amorphous InGaZnO4, Zn atom (bonded to 5 O; 3.85 Å from the defect) at interstitial H (charge -1; as H on metal; nearest metals Zn at 1.8 Å, In at 2.0 Å, Ga at 2.8 Å, Ga at 3.1 Å and In at 3.2 Å) by r2SCAN meta-GGA (remark: such values missed their lab check; a learned potential made the glass; usually not the lowest form at this charge) → ⁶⁷Zn C_Q 23.0 MHz, EFG asymmetry parameter η 0.82